RPBE gives ordered AlAs0.5Sb0.5 (space group #115) an atomic volume of 27 A^3/atom.